[r2SCAN meta-GGA] AcP₅ [#11]: field gradient Vzz (Ac) = 18.1 ×10²¹ V/m², field gradient's asymmetry (Ac) = 0.15
[r2SCAN meta-GGA] V₃CrB₄ [#25]: field gradient Vzz (Cr) = -2.63 ×10²¹ V/m², field gradient's asymmetry (Cr) = 0.25, quadrupole coupling size (Cr) = 9.54 MHz, highest NQR line (Cr) = 4.82 MHz